DFT results

* non-crystalline In-Ga oxide of metal composition In:Ga = 1:5, Ga atom (bonded to 4 O; 3.83 Å from the defect) at an O vacancy holding one H (charge +1; as H on metal; the missing O was bonded to 1 In and 2 Ga; nearest metals Ga at 1.7 Å, In at 2.1 Å, Ga at 2.3 Å, Ga at 3.2 Å and Ga at 3.4 Å): r2SCAN meta-GGA (remark: not checked against measurements; a learned potential made the glass; without the cell's charged background, about 0.2 eV higher per unit of positive charge; with the core hole its sign may differ) Ga 1s BE shift (initial state only) vs. mean Ga BE of the defect-free film 0.09 eV, initial-state Ga 1s core-level shift (CLS) from the same atom's binding energy in the pristine structure 0.27 eV
* am-InGaZnO$_{4}$, Ga atom (bonded to 5 O; 3.59 Å from the defect) at an O vacancy holding one H (charge -1; as H on metal; the missing O was bonded to 2 In and 1 Zn; nearest metals In at 1.8 Å, In at 1.9 Å, Zn at 2.2 Å, Ga at 2.8 Å and Ga at 3.0 Å): r2SCAN meta-GGA (remark: not checked against measurements; a learned potential made the glass; the structure isn't a minimum in HSE06; it may ionize in a larger cell; metals trap two of the electrons, and in HSE06 such forms are almost never as stable as charge +1; without the cell's charged background, about 0.2 eV higher per unit of positive charge; with the core hole its sign may differ) Ga 1s BE shift (initial state only) vs. mean Ga BE of the defect-free film -0.28 eV, initial-state Ga 1s core-level shift (CLS) from the same atom's binding energy in the pristine structure -0.11 eV
* non-crystalline Ga-Zn oxide of metal composition Ga:Zn = 1:5, Ga atom (bonded to 4 O; 2.46 Å from the defect) at interstitial H (charge +1; as a hydroxyl; nearest metals Zn at 2.4 Å, Ga at 2.5 Å, Zn at 2.6 Å, Ga at 2.6 Å and Zn at 2.8 Å): r2SCAN meta-GGA (remark: not checked against measurements; a learned potential made the glass; without the cell's charged background, about 0.2 eV higher per unit of positive charge; with the core hole its sign may differ) Ga 1s BE shift (initial state only) vs. mean Ga BE of the defect-free film 0.19 eV, initial-state Ga 1s core-level shift (CLS) from the same atom's binding energy in the pristine structure 0.48 eV
* amorphous In-Ga oxide (In:Ga = 1:1), Ga atom (bonded to 4 O; 3.95 Å from the defect) at an O vacancy (charge +2; the missing O was bonded to 1 In and 2 Ga; nearest metals Ga at 1.8 Å, In at 1.9 Å, Ga at 2.9 Å, Ga at 3.2 Å and In at 3.7 Å): r2SCAN meta-GGA (remark: not checked against measurements; a learned potential made the glass; without the cell's charged background, about 0.2 eV higher per unit of positive charge; with the core hole its sign may differ) Ga 1s BE shift (initial state only) vs. mean Ga BE of the defect-free film -0.18 eV, initial-state Ga 1s core-level shift (CLS) from the same atom's binding energy in the pristine structure -0.42 eV
* non-crystalline In-Ga oxide of metal composition In:Ga = 1:2, Ga atom (bonded to 5 O; 2.36 Å from the defect) at an O vacancy holding two H (charge +2; as one H on metal and a hydroxyl; the missing O was bonded to 1 In and 2 Ga; nearest metals Ga at 1.9 Å, In at 2.2 Å, Ga at 2.5 Å, Ga at 2.8 Å and Ga at 3.6 Å): r2SCAN meta-GGA (remark: not checked against measurements; a learned potential made the glass; without the cell's charged background, about 0.2 eV higher per unit of positive charge; with the core hole its sign may differ) Ga 1s BE shift (initial state only) vs. mean Ga BE of the defect-free film 0.00 eV, initial-state Ga 1s core-level shift (CLS) from the same atom's binding energy in the pristine structure 0.32 eV
* amorphous Ga-Zn oxide (Ga:Zn = 5:1), Ga atom (bonded to 3 O and 1 H; to 4 O without the defect; 1.74 Å from the defect) at an O vacancy holding one H (charge +1; as H on metal; the missing O was bonded to 2 Ga and 1 Zn; nearest metals Ga at 2.0 Å, Ga at 2.0 Å, Zn at 2.6 Å, Ga at 3.1 Å and Ga at 3.3 Å): r2SCAN meta-GGA (remark: not checked against measurements; a learned potential made the glass; without the cell's charged background, about 0.2 eV higher per unit of positive charge; with the core hole its sign may differ) Ga 1s BE shift (initial state only) vs. mean Ga BE of the defect-free film 0.86 eV, initial-state Ga 1s core-level shift (CLS) from the same atom's binding energy in the pristine structure 0.72 eV
* non-crystalline Ga-Zn oxide of metal composition Ga:Zn = 2:1, Ga atom (bonded to 5 O; 2.46 Å from the defect) at interstitial H (charge +1; as a hydroxyl; nearest metals Ga at 2.3 Å, Ga at 2.5 Å, Ga at 2.5 Å, Ga at 2.7 Å and Zn at 2.8 Å): r2SCAN meta-GGA (remark: not checked against measurements; a learned potential made the glass; includes a lasting rearrangement of the glass; without the cell's charged background, about 0.2 eV higher per unit of positive charge; with the core hole its sign may differ) Ga 1s BE shift (initial state only) vs. mean Ga BE of the defect-free film 0.17 eV, initial-state Ga 1s core-level shift (CLS) from the same atom's binding energy in the pristine structure 0.32 eV
* In-Ga-Zn oxide (amorphous, 3:2:1 metal atomic ratio), Ga atom (bonded to 5 O; to 4 O without the defect; 3.98 Å from the defect) at an O vacancy holding one H (charge -1; as H on metal; the missing O was bonded to 2 In, 1 Ga and 1 Zn; nearest metals Zn at 1.8 Å, Ga at 2.0 Å, In at 2.2 Å, In at 2.6 Å and In at 3.3 Å): r2SCAN meta-GGA (remark: not checked against measurements; a learned potential made the glass; it may ionize in a larger cell; metals trap two of the electrons, and in HSE06 such forms are almost never as stable as charge +1; includes a lasting rearrangement of the glass; without the cell's charged background, about 0.2 eV higher per unit of positive charge; with the core hole its sign may differ) Ga 1s BE shift (initial state only) vs. mean Ga BE of the defect-free film 0.32 eV, initial-state Ga 1s core-level shift (CLS) from the same atom's binding energy in the pristine structure 0.11 eV
* am-Ga$_{2}$O$_{3}$, Ga atom (bonded to 4 O; 2.43 Å from the defect) at interstitial H (charge -1; as a hydroxyl; nearest metals Ga at 2.4 Å, Ga at 2.6 Å, Ga at 3.0 Å, Ga at 3.4 Å and Ga at 3.4 Å): r2SCAN meta-GGA (remark: not checked against measurements; a learned potential made the glass; metals trap two of the electrons; includes a lasting rearrangement of the glass; without the cell's charged background, about 0.2 eV higher per unit of positive charge; with the core hole its sign may differ) Ga 1s BE shift (initial state only) vs. mean Ga BE of the defect-free film 0.35 eV, initial-state Ga 1s core-level shift (CLS) from the same atom's binding energy in the pristine structure -0.08 eV
* In-Ga-Zn oxide (amorphous, 1:4:1 metal atomic ratio), Ga atom (bonded to 4 O; 3.76 Å from the defect) at interstitial H (charge +1; as a hydroxyl; nearest metals Zn at 2.5 Å, Ga at 2.6 Å, In at 2.6 Å, Ga at 2.8 Å and Ga at 2.8 Å): r2SCAN meta-GGA (remark: not checked against measurements; a learned potential made the glass; includes a lasting rearrangement of the glass; without the cell's charged background, about 0.2 eV higher per unit of positive charge; with the core hole its sign may differ) Ga 1s BE shift (initial state only) vs. mean Ga BE of the defect-free film -0.05 eV, initial-state Ga 1s core-level shift (CLS) from the same atom's binding energy in the pristine structure 0.00 eV
* non-crystalline Ga-Zn oxide of metal composition Ga:Zn = 1:1, Ga atom (bonded to 4 O; 3.50 Å from the defect) at an O vacancy with one H 2.2 Å away (charge -1; as H on metal; the missing O was bonded to 1 Ga and 3 Zn; the metals nearest to the vacant site are Ga at 1.5 Å, Zn at 1.7 Å, Zn at 1.8 Å, Zn at 2.0 Å and Ga at 3.3 Å): r2SCAN meta-GGA (remark: not checked against measurements; a learned potential made the glass; metals trap two of the electrons; without the cell's charged background, about 0.2 eV higher per unit of positive charge; with the core hole its sign may differ) Ga 1s BE shift (initial state only) vs. mean Ga BE of the defect-free film 0.30 eV, initial-state Ga 1s core-level shift (CLS) from the same atom's binding energy in the pristine structure 0.17 eV
* In-Ga-Zn oxide (amorphous, 2:3:1 metal atomic ratio), Ga atom (bonded to 5 O; 2.55 Å from the defect) at interstitial H (charge -1; as a hydroxyl; nearest metals Ga at 2.6 Å, Ga at 2.6 Å, Ga at 2.8 Å, Ga at 3.4 Å and Zn at 3.4 Å): r2SCAN meta-GGA (remark: not checked against measurements; a learned potential made the glass; it may ionize in a larger cell; metals trap two of the electrons, and in HSE06 such forms are almost never as stable as charge +1; without the cell's charged background, about 0.2 eV higher per unit of positive charge; with the core hole its sign may differ) Ga 1s BE shift (initial state only) vs. mean Ga BE of the defect-free film 0.31 eV, initial-state Ga 1s core-level shift (CLS) from the same atom's binding energy in the pristine structure 0.07 eV